Simulation summary

crystal & symmetry & theory & remark & d_min(F-F) [Å] & shortest fluorine-nickel distance [Å] \\
\hline
NiF3 & R-3 & rev-vdW-DF2 & open d shells are described poorly without a U & 2.603 & 1.842 \\